According to PBEsol, monoclinic Ga3AlN3As (Cm) has a ΔE_f of -0.46 eV atom⁻¹. According to r2SCAN, monoclinic Ga3AlSeS5 (Cm) has a ΔE_f of -0.91 eV atom⁻¹. According to MS1, rhombohedral CaSc2HfO6 (R-3) has a ΔE_f of -3.55 eV atom⁻¹. At the LDA level, hexagonal Be5Hf (P6/mmm) shows a ΔE_f of -0.23 eV atom⁻¹.